Simulation summary

DFT (PBEsol) predicts that PuGa₃ (Pm-3m) has a DOS within ~0.4 eV of EF of 1.090 states/eV per atom, a GH of 60.69 GPa, an isotropic Young's modulus in the Voigt–Reuss–Hill (VRH) scheme of 147.9 GPa, a maximum zone-centre phonon frequency ω_max of the modelled cell of 191.4 cm⁻¹, a maximum site-projected spin moment of 4.843 Bohr magnetons and a Poisson's ratio νH in the Hill approximation of 0.218. DFT-LDA predicts that MoWB (P4/mbm) has a DOS within ~0.4 eV of EF of 0.581 states/eV per atom. DFT (PBEsol) predicts that In₃Ga₃PSb₅ (Pmm2) (-3.6% equibiaxial strain in (001), other strain components zero) has a DOS within ~0.4 eV of EF of 0.386 states/eV per atom and a mean in-plane stress σ∥ (positive = tensile) of -6.266 GPa. HISS predicts that Ag₁₃In₃ (Amm2) has a DOS within ~0.4 eV of EF of 0.248 states/eV per atom. DFT (r2SCAN) gives Ba₆Bi₃N₂ (I4/mmm) (uniaxially strained by -2% along [110]) a DOS within ~0.4 eV of EF of 1.172 states/eV per atom, a strain energy of 1.897 meV atom⁻¹ and a stress along the uniaxial loading direction (positive for tension) of -0.881 GPa. HISS gives La₄SbS₇ (P-4m2) a DOS within ~0.4 eV of EF of 0.174 states/eV per atom. BEEF-vdW gives Ru₅Sn₂Si (I4/mmm) a DOS within ~0.4 eV of EF of 0.853 states/eV per atom and a maximum site-projected spin moment of 0.502 Bohr magnetons. DFT (PBEsol) gives Pd3In7 (Im-3m) (+2.4% uniaxial strain along [001]) (remark: doubtful) a DOS within ~0.4 eV of EF of 0.291 states/eV per atom. BEEF-vdW gives ordered NiAl₀.₅In₀.₅ (Pmma) a DOS within ~0.4 eV of EF of 0.473 states/eV per atom. DFT (PBEsol) predicts that TaNbNi₂Si₂ (Pmn2₁) (under an applied pressure of 12 GPa) has a DOS within ~0.4 eV of EF of 0.559 states/eV per atom. DFT (r2SCAN) predicts that Nb5Si3 (I4/mcm) (-1.2% biaxial strain in the (110) plane) has a DOS within ~0.4 eV of EF of 0.390 states/eV per atom, a strain energy of 6.039 meV atom⁻¹ and a mean in-plane stress σ∥ (positive = tensile) of -5.122 GPa. DFT (PBEsol) predicts that Cu₂CrSiSe₄ (Pmn2₁) ((100) biaxial strain, ε = +2.4%) has a DOS within ~0.4 eV of EF of 0.401 states/eV per atom, a degree of spin polarisation around EF of 96.71 %, a maximum site-projected spin moment of 3.343 Bohr magnetons, a strain energy of 6.875 meV atom⁻¹ and a mean in-plane stress σ∥ (positive = tensile) of 2.236 GPa. DFT (PBEsol) predicts that Ga₆AlAsSb₆ (R3m) ((0001) biaxial strain, ε = -1%) has a DOS within ~0.4 eV of EF of 0.050 states/eV per atom, a strain energy of 2.276 meV atom⁻¹ and a mean in-plane stress σ∥ (positive = tensile) of -1.247 GPa. DFT (r2SCAN) predicts that Ti₃GaC₂ MAX phase has a DOS within ~0.4 eV of EF of 0.277 states/eV per atom. DFT (PBEsol) predicts that Zr₃W₃C₅ (Cm) ((001) biaxial strain, ε = +2%) has a DOS within ~0.4 eV of EF of 0.378 states/eV per atom, a strain energy of 13.03 meV atom⁻¹ and a mean in-plane stress σ∥ (positive = tensile) of 8.672 GPa. r2SCAN+D3(BJ)-ATM predicts that VWS3Se (P3m1) (at 6 GPa) has a DOS within ~0.4 eV of EF of 0.188 states/eV per atom, a degree of spin polarisation around EF of -49.88 % and a maximum site-projected spin moment of 0.867 Bohr magnetons. r2SCAN+D3(BJ) predicts that NbSeS (P3m1) has a DOS within ~0.4 eV of EF of 0.525 states/eV per atom and a relative energy vs. the P-3m1 ordering with 25% heteroatomic pairs of -0.499 meV atom⁻¹. r2SCAN+rVV10 gives Ti₂Nb₂WRu₃ (P4mm) (P4mm ordering, 17% unlike pairs) a DOS within ~0.4 eV of EF of 0.573 states/eV per atom. hybrid DFT (HSE06) gives WCrNi6 (Pmm2) a DOS within ~0.4 eV of EF of 0.407 states/eV per atom and a maximum site-projected spin moment of 3.133 Bohr magnetons. DFT (PBEsol) gives Co₆IrGe₄ (P3m1) a DOS within ~0.4 eV of EF of 1.116 states/eV per atom, a degree of spin polarisation around EF of -30.90 %, a GH of 39.52 GPa, an isotropic Young's modulus in the Voigt–Reuss–Hill (VRH) scheme of 110.8 GPa, a C11 of 277.0 GPa and a C12 of 191.1 GPa. HSEsol predicts that Au₆Ge₅ (C2/m) has a DOS within ~0.4 eV of EF of 0.290 states/eV per atom. BLYP gives La₂Pt (Pnma) a DOS within ~0.4 eV of EF of 1.032 states/eV per atom. PBEsol+SOC gives HfW₃Se₅Te₃ (P3m1) a DOS within ~0.4 eV of EF of 0.510 states/eV per atom. DFT (PBEsol) predicts that MgZrNi₂ (P4₂/mmc) has a DOS within ~0.4 eV of EF of 0.744 states/eV per atom. WC gives Pd₈Ga₆SnGe (R3) ((0001) biaxial strain, ε = +1%) a DOS within ~0.4 eV of EF of 0.221 states/eV per atom. DFT (r2SCAN) gives Y₅Ge₂O₁₂ (C2/m) (ε = -3.6% along [100], all other strain components zero) a DOS within ~0.4 eV of EF of 0.659 states/eV per atom, a strain energy of 16.81 meV atom⁻¹ and a stress along the uniaxial loading direction (positive for tension) of -11.62 GPa. GFN1-xTB (tight binding) predicts that TaW3SSe7 (P3m1) (-1.5% uniaxial strain along [11-20]) has a DOS within ~0.4 eV of EF of 0.324 states/eV per atom, a strain energy of 1.781 meV atom⁻¹ and a stress along the uniaxial loading direction (positive for tension) of -2.161 GPa. vdW-DF2 predicts that Pb3Cd3S2Te4 (P4mm) has a DOS within ~0.4 eV of EF of 0.273 states/eV per atom. r2SCAN+SOC predicts that Ba3Sr3SnPb2Ge3 (C2) has a DOS within ~0.4 eV of EF of 0.367 states/eV per atom. OFR2 predicts that Ti2SiWC4 (P3m1) has a DOS within ~0.4 eV of EF of 0.334 states/eV per atom. WC predicts that Nb₄Mn₄Ni₄Tl₃Ga (P-43m) (remark: not the ground state) has a DOS within ~0.4 eV of EF of 1.165 states/eV per atom, a degree of spin polarisation around EF of -28.91 % and a maximum site-projected spin moment of 2.175 Bohr magnetons. DFT (r2SCAN) predicts that PtPd2Ni4 (R3m) (spins ferromagnetic) has a DOS within ~0.4 eV of EF of 0.860 states/eV per atom, a degree of spin polarisation around EF of -63.05 % and a maximum site-projected spin moment of 0.976 Bohr magnetons.